## 4H-carborundum, W on the Si site (WSi), 4H polytype, quasi-cubic (k) Si site, charge +1, 1 unpaired electron
r2SCAN results
remark: rough, as its electronic state depends on the k-points
displacement of W from the lattice site: 0.07 Å